Simulation summary

a-InGaZnO4 cooled at a rate of 3 × 10¹² K/s, H atom (neighbours Zn at 2.21 Å (which has 4 O); nearest O at 2.52 and 2.57 Å; H at 0.767 Å) at an O vacancy holding two H (charge +1; as H2; the missing O was bonded to 1 In, 1 Ga and 1 Zn; nearest metals In at 2.1 Å, Zn at 2.4 Å, Zn at 2.9 Å, Ga at 3.0 Å and Ga at 3.2 Å) by LAK on r2SCAN geometries (remark: not checked against measurements; a learned potential made the glass; it may ionize in a larger cell; this form is never the stable one in HSE06) → ¹H isotropic hyperfine coupling constant 130 MHz, ¹H A-tensor principal value (smallest by absolute value) 128 MHz, ¹H A-tensor principal value (middle by absolute value) 129 MHz, A_max(¹H) (hyperfine principal value of largest magnitude) 132 MHz